Calculated properties

RuMo2Nb3 (Cmmm, no. 65) / GGA-PBEsol / bulk modulus 241 GPa
CrFe3Ir4 (I4/mmm) / PET-OMat-S (machine-learned potential) / bulk modulus 237 GPa